DFT results

At the MACE-MPA-0 (machine-learned potential) level, AuGa$_{6}$Sr [P4/mmm] shows a volume per atom of 21.1 Å³/atom.